Calculations on cubic TlRbBr3 (Fm-3m, cubic) (element: Rb) with r2SCAN, harmonic yield a lowest optical phonon at Γ (negative if imaginary) by r2SCAN of -35 cm⁻¹, a highest phonon at Γ without the LO shift by r2SCAN of 147 cm⁻¹, a lowest phonon among the waves that double the cell (negative if imaginary) by r2SCAN of -34 cm⁻¹, a most imaginary phonon (negative, or 0 if there is none) by r2SCAN of -35 cm⁻¹ and a top of the phonon spectrum by r2SCAN of 168 cm⁻¹.
With r2SCAN, harmonic, we obtain for cubic Fe4YP12 (Im-3, cubic) a lowest optical phonon at Γ (negative if imaginary) by r2SCAN of 101 cm⁻¹, a highest phonon at Γ without the LO shift by r2SCAN of 418 cm⁻¹, a lowest phonon among the waves that double the cell (negative if imaginary) by r2SCAN of 86 cm⁻¹, a most imaginary phonon (negative, or 0 if there is none) by r2SCAN of 0 cm⁻¹, a top of the phonon spectrum by r2SCAN of 447 cm⁻¹ and a mean phonon frequency by r2SCAN of 304 cm⁻¹.